First-principles data

According to r²SCAN, an indium-for-tungsten substitution in tetragonal tungstia in #130 (25% In doping) (remark: doubtful: the cells may differ in a second way, such as a distortion that only some of them made, so their differences needn't come from the stated change) has an average bond length at the dopant site (5 nearest neighbors) of 2.145 Å and a relative change in volume per atom of -3.534 %.